Relaxed structures from a DFT study of the reaction GaCH3* → Ga* + CH3* (decomposition of an adsorbed fragment; the group's CH3 moves to a surface Ge atom that is two bonds from its site) bridging the two atoms of one dimer (Si and Si) on otherwise clean Si0.5Ge0.5(001)-2×1, strained to the lattice of Si (−2.0%)

They can include metastable forms and reference structures, such as a clean host or a free molecule. Learned potentials proposed many of the starting structures, and made any amorphous part.

A slab (CGaGe55H35Si57), relaxed in r2SCAN+rVV10 with the first 64 atoms held:
149
Lattice="15.3748 0 0 0 15.3748 0 0 0 27.5" pbc="T T F"
H 1.922 0.803 6.033
H 5.766 0.766 6
H 9.609 0.803 6.033
H 13.453 0.766 6
H 1.922 3.04 6.033
H 9.609 3.04 6.033
H 5.766 3.078 6
H 13.453 3.078 6
H 1.922 4.647 6.033
H 5.766 4.647 6.033
H 9.609 4.61 6
H 13.453 4.61 6
H 1.922 6.884 6.033
H 5.766 6.884 6.033
H 9.609 6.921 6
H 13.453 6.921 6
H 1.922 8.453 6
H 5.766 8.453 6
H 9.609 8.453 6
H 13.453 8.491 6.033
H 13.453 10.728 6.033
H 1.922 10.765 6
H 5.766 10.765 6
H 9.609 10.765 6
H 1.922 12.335 6.033
H 5.766 12.335 6.033
H 9.609 12.297 6
H 13.453 12.335 6.033
H 1.922 14.571 6.033
H 5.766 14.571 6.033
H 9.609 14.609 6
H 13.453 14.571 6.033
Si 1.922 1.922 7.018
Ge 5.766 1.922 7.018
Si 9.609 1.922 7.018
Ge 13.453 1.922 7.018
Si 1.922 5.766 7.018
Si 5.766 5.766 7.018
Ge 9.609 5.766 7.018
Ge 13.453 5.766 7.018
Ge 1.922 9.609 7.018
Ge 5.766 9.609 7.018
Ge 9.609 9.609 7.018
Si 13.453 9.609 7.018
Si 1.922 13.453 7.018
Si 5.766 13.453 7.018
Ge 9.609 13.453 7.018
Si 13.453 13.453 7.018
Si 0 1.922 8.424
Ge 3.844 1.922 8.424
Si 7.687 1.922 8.424
Ge 11.531 1.922 8.424
Ge 0 5.766 8.424
Si 3.844 5.766 8.424
Ge 7.687 5.766 8.424
Ge 11.531 5.766 8.424
Ge 0 9.609 8.424
Si 3.844 9.609 8.424
Si 7.687 9.609 8.424
Si 11.531 9.609 8.424
Ge 0 13.453 8.424
Ge 3.844 13.453 8.424
Si 7.687 13.453 8.424
Si 11.531 13.453 8.424
Si 7.668 0 9.79
Si 15.318 0.029 9.814
Ge 7.675 3.815 9.833
Si 11.603 3.845 9.831
Ge 15.335 3.814 9.842
Si 3.895 3.867 9.787
Ge 3.828 7.689 9.819
Ge 7.661 7.714 9.848
Ge 11.535 7.718 9.847
Si 15.343 7.687 9.825
Ge 3.88 11.504 9.834
Si 7.7 11.528 9.769
Si 11.56 11.532 9.778
Si 15.37 11.534 9.813
Ge 3.833 -0.001 9.872
Ge 11.548 15.343 9.861
Si 1.849 0.028 11.147
Ge 1.981 3.814 11.144
Si 1.868 7.717 11.142
Si 1.909 11.511 11.118
Si 9.623 11.522 11.083
Ge 9.664 3.802 11.168
Si 9.592 7.722 11.185
Si 9.56 15.348 11.153
Si 13.466 0.005 11.302
Ge 5.75 3.841 11.312
Si 13.448 3.826 11.305
Ge 5.733 7.701 11.341
Ge 13.473 7.712 11.323
Ge 5.84 11.525 11.29
Ge 13.472 11.547 11.269
Ge 5.789 15.368 11.316
Si 1.926 1.895 12.524
Si 9.602 1.862 12.52
Ge 1.921 5.788 12.536
Ge 9.651 5.783 12.54
Si 1.91 9.629 12.468
Si 9.632 9.648 12.472
Ge 1.908 13.447 12.493
Si 9.593 13.41 12.454
Si 13.442 1.92 12.688
Si 13.494 9.645 12.739
Si 13.497 13.48 12.707
Ge 5.722 1.919 12.812
Ge 13.495 5.736 12.778
Ge 5.754 5.763 12.81
Ge 5.76 9.629 12.82
Ge 5.794 13.435 12.81
Ge 0.043 1.863 14.041
Si 0.104 9.543 14.001
Si 7.841 9.607 14.032
Si 3.68 9.709 14.035
Ge 11.465 9.724 14.005
Ge 11.468 13.331 13.985
Ge 7.793 1.774 14.115
Si 3.691 2.001 14.083
Ge 11.474 2.06 14.064
Ge 11.472 5.683 14.139
Si 0.097 5.909 14.119
Si 3.747 13.28 14.077
Si 7.845 13.546 14.065
Si 0.048 13.567 14.071
Ge 3.762 5.641 14.218
Ge 7.787 5.865 14.155
Si 0.958 3.889 14.846
Si 2.802 7.703 14.816
Si 0.952 11.561 14.777
Si 8.771 11.573 14.817
Ge 2.858 15.314 14.883
Ge 10.547 15.367 14.871
Ge 8.763 3.819 14.982
Si 10.904 7.74 15.182
Si 8.468 7.798 15.379
Si 0.575 7.765 15.519
Si 8.262 15.298 15.615
Si 11.065 3.843 15.652
Ge 3.223 11.492 15.661
Ge 11.045 11.532 15.68
Ge 0.477 15.369 15.69
Ge 3.215 3.747 15.75
Ga 9.974 7.799 17.338
C 9.792 7.657 19.267
H 8.831 7.216 19.527
H 10.605 7.057 19.674
H 9.849 8.662 19.69

A slab (CGaGe55H35Si57), relaxed in r2SCAN+rVV10 with the first 64 atoms held:
149
Lattice="15.3748 0 0 0 15.3748 0 0 0 27.5" pbc="T T F"
H 1.922 0.803 6.033
H 5.766 0.766 6
H 9.609 0.803 6.033
H 13.453 0.766 6
H 1.922 3.04 6.033
H 9.609 3.04 6.033
H 5.766 3.078 6
H 13.453 3.078 6
H 1.922 4.647 6.033
H 5.766 4.647 6.033
H 9.609 4.61 6
H 13.453 4.61 6
H 1.922 6.884 6.033
H 5.766 6.884 6.033
H 9.609 6.921 6
H 13.453 6.921 6
H 1.922 8.453 6
H 5.766 8.453 6
H 9.609 8.453 6
H 13.453 8.491 6.033
H 13.453 10.728 6.033
H 1.922 10.765 6
H 5.766 10.765 6
H 9.609 10.765 6
H 1.922 12.335 6.033
H 5.766 12.335 6.033
H 9.609 12.297 6
H 13.453 12.335 6.033
H 1.922 14.571 6.033
H 5.766 14.571 6.033
H 9.609 14.609 6
H 13.453 14.571 6.033
Si 1.922 1.922 7.018
Ge 5.766 1.922 7.018
Si 9.609 1.922 7.018
Ge 13.453 1.922 7.018
Si 1.922 5.766 7.018
Si 5.766 5.766 7.018
Ge 9.609 5.766 7.018
Ge 13.453 5.766 7.018
Ge 1.922 9.609 7.018
Ge 5.766 9.609 7.018
Ge 9.609 9.609 7.018
Si 13.453 9.609 7.018
Si 1.922 13.453 7.018
Si 5.766 13.453 7.018
Ge 9.609 13.453 7.018
Si 13.453 13.453 7.018
Si 0 1.922 8.424
Ge 3.844 1.922 8.424
Si 7.687 1.922 8.424
Ge 11.531 1.922 8.424
Ge 0 5.766 8.424
Si 3.844 5.766 8.424
Ge 7.687 5.766 8.424
Ge 11.531 5.766 8.424
Ge 0 9.609 8.424
Si 3.844 9.609 8.424
Si 7.687 9.609 8.424
Si 11.531 9.609 8.424
Ge 0 13.453 8.424
Ge 3.844 13.453 8.424
Si 7.687 13.453 8.424
Si 11.531 13.453 8.424
Si 7.691 0.002 9.777
Si 15.346 0.028 9.805
Ge 7.627 3.818 9.841
Si 11.563 3.84 9.825
Ge 15.29 3.814 9.838
Si 3.85 3.869 9.787
Si 0.018 7.687 9.82
Ge 3.888 7.689 9.819
Ge 11.579 7.716 9.85
Ge 3.841 11.504 9.836
Si 7.67 11.531 9.788
Si 11.526 11.532 9.774
Si 15.338 11.534 9.819
Ge 3.874 0 9.868
Ge 7.708 7.711 9.851
Ge 11.579 15.343 9.863
Si 1.887 0.032 11.122
Ge 1.922 3.817 11.142
Si 1.931 7.722 11.127
Si 1.868 11.514 11.132
Si 9.6 11.526 11.1
Si 9.582 15.353 11.138
Ge 9.621 3.792 11.165
Si 9.65 7.706 11.194
Si 13.512 -0.001 11.302
Si 13.395 3.816 11.3
Ge 5.686 3.851 11.323
Ge 13.532 7.708 11.317
Ge 5.783 11.526 11.306
Ge 13.419 11.547 11.265
Ge 5.837 15.373 11.315
Ge 5.795 7.704 11.356
Si 1.922 1.888 12.507
Si 9.588 1.853 12.518
Ge 1.919 5.8 12.519
Si 1.906 9.618 12.473
Si 9.576 9.637 12.475
Si 9.572 13.435 12.456
Ge 1.897 13.471 12.482
Ge 9.609 5.76 12.556
Si 13.431 1.912 12.684
Si 13.505 9.641 12.728
Si 13.481 13.473 12.713
Ge 5.712 1.92 12.809
Ge 13.511 5.729 12.769
Ge 5.777 5.767 12.836
Ge 5.77 9.633 12.846
Ge 5.775 13.448 12.819
Ge 11.452 1.835 14.035
Ge 0.041 2.037 14.021
Si 3.678 9.518 14.043
Ge 11.472 9.563 13.986
Si 0.104 9.705 14.008
Si 0.046 13.276 14.046
Ge 11.449 13.637 13.992
Si 3.673 1.788 14.069
Ge 7.772 1.999 14.134
Si 0.113 5.633 14.124
Si 7.848 9.722 14.055
Si 7.83 13.32 14.069
Si 3.722 13.622 14.084
Ge 7.809 5.663 14.181
Ge 11.507 5.839 14.165
Ge 3.752 5.948 14.183
Si 0.956 7.687 14.802
Ge 2.808 11.574 14.846
Si 8.707 15.328 14.83
Ge 2.807 3.847 14.909
Si 10.539 3.836 14.873
Ge 10.521 11.592 14.857
Ge 0.908 15.316 14.899
Si 8.39 7.748 15.184
Si 10.823 7.76 15.393
Si 0.509 11.489 15.532
Si 0.508 3.829 15.605
Si 3.152 7.805 15.605
Si 8.237 11.517 15.569
Ge 3.283 0.013 15.717
Ge 10.985 0.017 15.705
Ge 8.294 3.81 15.798
Ga 9.317 7.97 17.338
C 9.49 8.207 19.258
H 9.608 9.275 19.451
H 10.37 7.682 19.626
H 8.596 7.852 19.769

A slab (CGaGe55H35Si57), relaxed in r2SCAN+rVV10 with the first 64 atoms held:
149
Lattice="15.3748 0 0 0 15.3748 0 0 0 27.5" pbc="T T F"
H 1.922 0.803 6.033
H 5.766 0.766 6
H 9.609 0.803 6.033
H 13.453 0.766 6
H 1.922 3.04 6.033
H 9.609 3.04 6.033
H 5.766 3.078 6
H 13.453 3.078 6
H 1.922 4.647 6.033
H 5.766 4.647 6.033
H 9.609 4.61 6
H 13.453 4.61 6
H 1.922 6.884 6.033
H 5.766 6.884 6.033
H 9.609 6.921 6
H 13.453 6.921 6
H 1.922 8.453 6
H 5.766 8.453 6
H 9.609 8.453 6
H 13.453 8.491 6.033
H 13.453 10.728 6.033
H 1.922 10.765 6
H 5.766 10.765 6
H 9.609 10.765 6
H 1.922 12.335 6.033
H 5.766 12.335 6.033
H 9.609 12.297 6
H 13.453 12.335 6.033
H 1.922 14.571 6.033
H 5.766 14.571 6.033
H 9.609 14.609 6
H 13.453 14.571 6.033
Si 1.922 1.922 7.018
Ge 5.766 1.922 7.018
Si 9.609 1.922 7.018
Ge 13.453 1.922 7.018
Si 1.922 5.766 7.018
Si 5.766 5.766 7.018
Ge 9.609 5.766 7.018
Ge 13.453 5.766 7.018
Ge 1.922 9.609 7.018
Ge 5.766 9.609 7.018
Ge 9.609 9.609 7.018
Si 13.453 9.609 7.018
Si 1.922 13.453 7.018
Si 5.766 13.453 7.018
Ge 9.609 13.453 7.018
Si 13.453 13.453 7.018
Si 0 1.922 8.424
Ge 3.844 1.922 8.424
Si 7.687 1.922 8.424
Ge 11.531 1.922 8.424
Ge 0 5.766 8.424
Si 3.844 5.766 8.424
Ge 7.687 5.766 8.424
Ge 11.531 5.766 8.424
Ge 0 9.609 8.424
Si 3.844 9.609 8.424
Si 7.687 9.609 8.424
Si 11.531 9.609 8.424
Ge 0 13.453 8.424
Ge 3.844 13.453 8.424
Si 7.687 13.453 8.424
Si 11.531 13.453 8.424
Si 7.668 0 9.79
Si 15.318 0.029 9.814
Ge 7.674 3.815 9.833
Si 11.603 3.845 9.831
Ge 15.334 3.814 9.842
Si 3.894 3.868 9.787
Ge 3.828 7.688 9.819
Ge 7.66 7.714 9.847
Ge 11.534 7.718 9.848
Si 15.342 7.686 9.825
Ge 3.88 11.504 9.834
Si 7.7 11.528 9.769
Si 11.56 11.532 9.778
Si 15.37 11.534 9.813
Ge 11.548 15.343 9.861
Ge 3.833 15.373 9.871
Si 1.849 0.027 11.146
Ge 1.98 3.813 11.145
Si 1.868 7.715 11.142
Si 1.909 11.511 11.119
Si 9.622 11.523 11.083
Ge 9.664 3.801 11.168
Si 9.591 7.721 11.185
Si 9.56 15.347 11.154
Si 13.466 0.006 11.302
Ge 5.75 3.84 11.313
Si 13.448 3.827 11.306
Ge 5.732 7.7 11.341
Ge 13.472 7.713 11.323
Ge 5.84 11.525 11.29
Ge 13.472 11.548 11.269
Ge 5.788 15.367 11.316
Si 1.924 1.894 12.523
Si 9.602 1.862 12.52
Ge 1.919 5.787 12.537
Ge 9.651 5.782 12.54
Si 1.909 9.627 12.467
Si 9.631 9.649 12.471
Ge 1.908 13.447 12.494
Si 9.594 13.41 12.456
Si 13.442 1.922 12.688
Si 13.494 9.647 12.738
Si 13.497 13.482 12.708
Ge 5.721 1.918 12.811
Ge 13.494 5.738 12.78
Ge 5.753 5.763 12.811
Ge 5.759 9.628 12.819
Ge 5.794 13.435 12.81
Ge 0.044 1.871 14.039
Si 0.105 9.55 14
Si 7.84 9.609 14.03
Si 3.679 9.704 14.034
Ge 11.465 9.724 14.004
Ge 11.469 13.33 13.987
Ge 7.791 1.773 14.113
Si 3.689 1.996 14.081
Ge 11.474 2.06 14.064
Ge 11.471 5.681 14.141
Si 0.096 5.916 14.124
Si 3.747 13.276 14.079
Si 7.843 13.549 14.067
Si 0.048 13.573 14.072
Ge 3.761 5.635 14.22
Ge 7.786 5.867 14.155
Si 0.955 3.896 14.849
Si 2.801 7.698 14.817
Si 0.952 11.568 14.777
Si 8.768 11.574 14.817
Ge 2.855 15.309 14.883
Ge 10.546 15.367 14.871
Ge 8.761 3.82 14.981
Si 10.903 7.742 15.182
Si 8.469 7.8 15.376
Si 0.575 7.772 15.521
Si 8.261 15.301 15.616
Ge 0.475 0.001 15.69
Si 11.062 3.841 15.653
Ge 3.222 11.487 15.661
Ge 11.043 11.529 15.68
Ge 3.212 3.741 15.751
Ga 9.971 7.832 17.336
C 9.796 7.725 19.268
H 8.843 7.274 19.539
H 10.62 7.146 19.685
H 9.839 8.738 19.673

A slab (CGaGe55H35Si57), relaxed in r2SCAN+rVV10 with the first 64 atoms held:
149
Lattice="15.3748 0 0 0 15.3748 0 0 0 27.5" pbc="T T F"
H 1.922 0.803 6.033
H 5.766 0.766 6
H 9.609 0.803 6.033
H 13.453 0.766 6
H 1.922 3.04 6.033
H 9.609 3.04 6.033
H 5.766 3.078 6
H 13.453 3.078 6
H 1.922 4.647 6.033
H 5.766 4.647 6.033
H 9.609 4.61 6
H 13.453 4.61 6
H 1.922 6.884 6.033
H 5.766 6.884 6.033
H 9.609 6.921 6
H 13.453 6.921 6
H 1.922 8.453 6
H 5.766 8.453 6
H 9.609 8.453 6
H 13.453 8.491 6.033
H 13.453 10.728 6.033
H 1.922 10.765 6
H 5.766 10.765 6
H 9.609 10.765 6
H 1.922 12.335 6.033
H 5.766 12.335 6.033
H 9.609 12.297 6
H 13.453 12.335 6.033
H 1.922 14.571 6.033
H 5.766 14.571 6.033
H 9.609 14.609 6
H 13.453 14.571 6.033
Si 1.922 1.922 7.018
Ge 5.766 1.922 7.018
Si 9.609 1.922 7.018
Ge 13.453 1.922 7.018
Si 1.922 5.766 7.018
Si 5.766 5.766 7.018
Ge 9.609 5.766 7.018
Ge 13.453 5.766 7.018
Ge 1.922 9.609 7.018
Ge 5.766 9.609 7.018
Ge 9.609 9.609 7.018
Si 13.453 9.609 7.018
Si 1.922 13.453 7.018
Si 5.766 13.453 7.018
Ge 9.609 13.453 7.018
Si 13.453 13.453 7.018
Si 0 1.922 8.424
Ge 3.844 1.922 8.424
Si 7.687 1.922 8.424
Ge 11.531 1.922 8.424
Ge 0 5.766 8.424
Si 3.844 5.766 8.424
Ge 7.687 5.766 8.424
Ge 11.531 5.766 8.424
Ge 0 9.609 8.424
Si 3.844 9.609 8.424
Si 7.687 9.609 8.424
Si 11.531 9.609 8.424
Ge 0 13.453 8.424
Ge 3.844 13.453 8.424
Si 7.687 13.453 8.424
Si 11.531 13.453 8.424
Si 7.675 0 9.784
Si 15.331 0.028 9.807
Ge 7.651 3.817 9.832
Si 11.582 3.843 9.83
Ge 15.32 3.816 9.847
Si 3.879 3.868 9.78
Ge 3.854 7.687 9.828
Ge 11.551 7.717 9.84
Si 15.363 7.686 9.816
Ge 3.867 11.503 9.829
Si 7.692 11.53 9.777
Si 11.545 11.534 9.781
Si 15.356 11.536 9.821
Ge 7.682 7.709 9.859
Ge 11.562 15.345 9.855
Ge 3.845 15.372 9.878
Si 1.856 0.027 11.147
Ge 1.97 3.815 11.145
Si 1.884 7.716 11.136
Si 1.9 11.511 11.12
Si 9.614 11.527 11.099
Si 9.571 15.354 11.137
Ge 9.637 3.795 11.164
Si 9.63 7.707 11.193
Si 13.485 0.013 11.289
Ge 5.721 3.843 11.307
Si 13.422 3.826 11.307
Ge 13.494 7.717 11.302
Ge 5.817 11.515 11.286
Ge 13.446 11.559 11.279
Ge 5.809 15.36 11.322
Ge 5.758 7.695 11.367
Si 1.921 1.895 12.522
Si 9.59 1.855 12.515
Ge 1.918 5.792 12.535
Si 1.904 9.625 12.464
Si 9.574 9.639 12.475
Ge 1.902 13.446 12.496
Si 9.578 13.437 12.456
Ge 9.601 5.762 12.557
Si 13.435 1.923 12.68
Si 13.505 9.642 12.725
Si 13.489 13.498 12.71
Ge 5.717 1.916 12.801
Ge 5.764 5.747 12.831
Ge 13.501 5.751 12.764
Ge 5.768 9.633 12.838
Ge 5.789 13.423 12.81
Ge 11.454 1.839 14.029
Ge 0.036 1.872 14.032
Si 0.105 9.546 14.001
Ge 11.471 9.569 13.983
Si 3.674 9.699 14.027
Ge 11.456 13.65 13.991
Si 3.688 1.994 14.077
Ge 7.773 1.999 14.127
Si 0.094 5.927 14.122
Si 7.844 9.725 14.054
Si 3.743 13.266 14.081
Si 7.837 13.312 14.068
Si 0.04 13.582 14.073
Ge 3.76 5.631 14.22
Ge 7.796 5.66 14.177
Ge 11.501 5.844 14.163
Si 0.945 3.898 14.841
Si 2.796 7.693 14.813
Si 0.938 11.573 14.777
Si 8.701 15.327 14.829
Si 10.537 3.838 14.869
Ge 10.532 11.602 14.856
Ge 2.861 15.305 14.88
Si 8.362 7.748 15.187
Si 10.795 7.766 15.377
Si 0.568 7.774 15.534
Si 8.249 11.515 15.57
Ge 0.479 0.008 15.688
Ge 10.98 0.026 15.703
Ge 3.198 3.739 15.746
Ge 3.207 11.477 15.658
Ge 8.288 3.807 15.793
Ga 9.322 7.929 17.335
C 9.464 8.027 19.271
H 9.623 9.07 19.549
H 10.314 7.44 19.616
H 8.546 7.672 19.736

A slab (CGaGe55H35Si57), relaxed in r2SCAN+rVV10 with the first 64 atoms held:
149
Lattice="15.3748 0 0 0 15.3748 0 0 0 27.5" pbc="T T F"
H 1.922 0.803 6.033
H 5.766 0.766 6
H 9.609 0.803 6.033
H 13.453 0.766 6
H 1.922 3.04 6.033
H 9.609 3.04 6.033
H 5.766 3.078 6
H 13.453 3.078 6
H 1.922 4.647 6.033
H 5.766 4.647 6.033
H 9.609 4.61 6
H 13.453 4.61 6
H 1.922 6.884 6.033
H 5.766 6.884 6.033
H 9.609 6.921 6
H 13.453 6.921 6
H 1.922 8.453 6
H 5.766 8.453 6
H 9.609 8.453 6
H 13.453 8.491 6.033
H 13.453 10.728 6.033
H 1.922 10.765 6
H 5.766 10.765 6
H 9.609 10.765 6
H 1.922 12.335 6.033
H 5.766 12.335 6.033
H 9.609 12.297 6
H 13.453 12.335 6.033
H 1.922 14.571 6.033
H 5.766 14.571 6.033
H 9.609 14.609 6
H 13.453 14.571 6.033
Si 1.922 1.922 7.018
Ge 5.766 1.922 7.018
Si 9.609 1.922 7.018
Ge 13.453 1.922 7.018
Si 1.922 5.766 7.018
Si 5.766 5.766 7.018
Ge 9.609 5.766 7.018
Ge 13.453 5.766 7.018
Ge 1.922 9.609 7.018
Ge 5.766 9.609 7.018
Ge 9.609 9.609 7.018
Si 13.453 9.609 7.018
Si 1.922 13.453 7.018
Si 5.766 13.453 7.018
Ge 9.609 13.453 7.018
Si 13.453 13.453 7.018
Si 0 1.922 8.424
Ge 3.844 1.922 8.424
Si 7.687 1.922 8.424
Ge 11.531 1.922 8.424
Ge 0 5.766 8.424
Si 3.844 5.766 8.424
Ge 7.687 5.766 8.424
Ge 11.531 5.766 8.424
Ge 0 9.609 8.424
Si 3.844 9.609 8.424
Si 7.687 9.609 8.424
Si 11.531 9.609 8.424
Ge 0 13.453 8.424
Ge 3.844 13.453 8.424
Si 7.687 13.453 8.424
Si 11.531 13.453 8.424
Si 7.686 0.001 9.784
Si 15.333 0.028 9.813
Ge 7.652 3.816 9.842
Si 11.585 3.843 9.826
Ge 15.305 3.813 9.834
Si 3.864 3.87 9.793
Ge 3.862 7.69 9.807
Ge 7.689 7.715 9.839
Si 15.37 7.686 9.828
Ge 3.852 11.505 9.842
Si 7.679 11.53 9.78
Si 11.541 11.531 9.771
Si 15.352 11.533 9.812
Ge 3.86 0.001 9.862
Ge 11.562 7.716 9.858
Ge 11.565 15.34 9.87
Si 1.879 0.034 11.123
Ge 1.934 3.819 11.146
Si 1.915 7.722 11.126
Si 1.876 11.515 11.135
Si 9.609 11.521 11.084
Ge 9.649 3.801 11.168
Si 9.613 7.717 11.187
Si 9.571 15.344 11.157
Ge 5.816 0.003 11.306
Ge 5.715 3.848 11.327
Si 13.422 3.816 11.3
Ge 5.769 7.709 11.327
Ge 13.511 7.701 11.34
Ge 5.806 11.536 11.308
Ge 13.445 11.536 11.255
Si 13.492 15.368 11.316
Si 1.928 1.889 12.508
Si 9.599 1.861 12.52
Ge 1.925 5.803 12.522
Ge 9.656 5.779 12.545
Si 1.909 9.617 12.472
Si 9.634 9.646 12.469
Si 9.587 13.406 12.461
Ge 1.902 13.473 12.484
Si 13.439 1.911 12.693
Si 13.497 9.645 12.739
Si 13.489 13.455 12.712
Ge 5.715 1.92 12.814
Ge 13.508 5.714 12.79
Ge 5.768 5.784 12.814
Ge 5.76 9.627 12.823
Ge 5.78 13.459 12.817
Ge 0.052 2.038 14.025
Si 3.681 9.515 14.043
Si 7.843 9.609 14.024
Si 0.106 9.701 14.004
Ge 11.467 9.721 14.001
Si 0.051 13.269 14.048
Ge 11.463 13.315 13.994
Si 3.679 1.783 14.07
Ge 7.788 1.777 14.112
Ge 11.47 2.056 14.064
Si 0.12 5.628 14.128
Ge 11.479 5.668 14.147
Si 3.729 13.628 14.085
Si 7.833 13.559 14.07
Ge 7.797 5.878 14.165
Ge 3.758 5.954 14.184
Si 0.961 7.685 14.801
Ge 2.823 11.576 14.843
Si 8.751 11.581 14.818
Ge 2.829 3.846 14.913
Ge 0.909 15.311 14.901
Ge 10.55 15.359 14.872
Ge 8.754 3.822 14.987
Si 10.916 7.736 15.178
Si 8.485 7.812 15.384
Si 0.526 11.481 15.529
Si 0.532 3.827 15.609
Si 3.159 7.807 15.61
Si 8.265 15.307 15.616
Ge 3.285 0.013 15.721
Si 11.056 3.831 15.658
Ge 11.027 11.518 15.684
Ga 9.996 7.936 17.333
C 9.823 8.055 19.264
H 9.794 9.113 19.535
H 8.899 7.582 19.591
H 10.679 7.591 19.751

A slab (CGaGe55H35Si57), relaxed in r2SCAN+rVV10 with the first 64 atoms held:
149
Lattice="15.3748 0 0 0 15.3748 0 0 0 27.5" pbc="T T F"
H 1.922 0.803 6.033
H 5.766 0.766 6
H 9.609 0.803 6.033
H 13.453 0.766 6
H 1.922 3.04 6.033
H 9.609 3.04 6.033
H 5.766 3.078 6
H 13.453 3.078 6
H 1.922 4.647 6.033
H 5.766 4.647 6.033
H 9.609 4.61 6
H 13.453 4.61 6
H 1.922 6.884 6.033
H 5.766 6.884 6.033
H 9.609 6.921 6
H 13.453 6.921 6
H 1.922 8.453 6
H 5.766 8.453 6
H 9.609 8.453 6
H 13.453 8.491 6.033
H 13.453 10.728 6.033
H 1.922 10.765 6
H 5.766 10.765 6
H 9.609 10.765 6
H 1.922 12.335 6.033
H 5.766 12.335 6.033
H 9.609 12.297 6
H 13.453 12.335 6.033
H 1.922 14.571 6.033
H 5.766 14.571 6.033
H 9.609 14.609 6
H 13.453 14.571 6.033
Si 1.922 1.922 7.018
Ge 5.766 1.922 7.018
Si 9.609 1.922 7.018
Ge 13.453 1.922 7.018
Si 1.922 5.766 7.018
Si 5.766 5.766 7.018
Ge 9.609 5.766 7.018
Ge 13.453 5.766 7.018
Ge 1.922 9.609 7.018
Ge 5.766 9.609 7.018
Ge 9.609 9.609 7.018
Si 13.453 9.609 7.018
Si 1.922 13.453 7.018
Si 5.766 13.453 7.018
Ge 9.609 13.453 7.018
Si 13.453 13.453 7.018
Si 0 1.922 8.424
Ge 3.844 1.922 8.424
Si 7.687 1.922 8.424
Ge 11.531 1.922 8.424
Ge 0 5.766 8.424
Si 3.844 5.766 8.424
Ge 7.687 5.766 8.424
Ge 11.531 5.766 8.424
Ge 0 9.609 8.424
Si 3.844 9.609 8.424
Si 7.687 9.609 8.424
Si 11.531 9.609 8.424
Ge 0 13.453 8.424
Ge 3.844 13.453 8.424
Si 7.687 13.453 8.424
Si 11.531 13.453 8.424
Si 7.673 0.001 9.782
Si 15.321 0.027 9.811
Ge 7.656 3.817 9.835
Si 11.583 3.842 9.833
Ge 15.326 3.814 9.843
Si 3.888 3.868 9.785
Ge 3.847 7.686 9.826
Ge 11.549 7.72 9.844
Si 15.357 7.688 9.82
Ge 3.863 11.503 9.827
Si 7.699 11.529 9.77
Si 11.555 11.533 9.78
Si 15.353 11.536 9.819
Ge 3.833 -0.001 9.874
Ge 7.68 7.71 9.858
Ge 11.557 15.343 9.858
Si 1.848 0.025 11.149
Ge 1.975 3.814 11.143
Si 1.881 7.715 11.139
Si 1.897 11.509 11.117
Si 9.619 11.522 11.091
Si 9.563 15.35 11.14
Ge 9.639 3.791 11.174
Si 9.622 7.71 11.196
Ge 5.799 0.004 11.307
Si 13.477 0 11.301
Si 13.431 3.82 11.3
Ge 5.732 3.85 11.319
Ge 13.489 7.729 11.312
Ge 5.824 11.515 11.269
Ge 13.456 11.56 11.287
Ge 5.754 7.686 11.359
Si 9.645 13.426 12.446
Si 9.598 1.849 12.529
Si 1.925 1.895 12.522
Ge 1.927 5.788 12.536
Si 1.906 9.626 12.464
Si 9.641 9.644 12.482
Ge 1.897 13.442 12.496
Ge 9.604 5.766 12.557
Si 13.44 1.919 12.679
Ge 13.518 5.745 12.747
Si 13.488 9.649 12.747
Si 13.461 13.491 12.736
Ge 5.727 1.918 12.81
Ge 5.784 5.756 12.848
Ge 5.752 9.635 12.813
Ge 5.756 13.432 12.771
Ge 11.47 1.822 14.043
Ge 0.039 1.873 14.033
Si 0.105 9.554 13.998
Si 7.83 9.617 14.026
Si 3.673 9.702 14.032
Ge 11.464 9.716 14.03
Si 7.813 13.442 14.008
Ge 11.428 13.492 14.039
Si 3.692 1.997 14.078
Ge 7.78 2.011 14.149
Ge 11.523 5.815 14.136
Si 0.101 5.926 14.119
Si 3.735 13.272 14.08
Si 0.034 13.578 14.073
Ge 3.769 5.634 14.221
Ge 7.822 5.699 14.201
Si 0.95 3.899 14.84
Si 2.802 7.693 14.816
Si 8.854 11.545 14.821
Si 0.943 11.576 14.781
Si 8.795 15.373 14.837
Si 10.551 3.824 14.874
Ge 2.858 15.312 14.882
Si 8.429 7.748 15.284
Si 10.872 7.78 15.282
Si 0.574 7.778 15.525
Ge 0.478 0.006 15.686
Ge 3.205 3.742 15.748
Ge 3.217 11.482 15.663
Ge 11.107 11.584 15.655
Ge 11.057 15.341 15.689
Ge 8.304 3.829 15.797
Ga 9.666 7.9 17.339
C 9.673 8.027 19.278
H 9.822 9.077 19.54
H 10.499 7.446 19.687
H 8.728 7.684 19.694
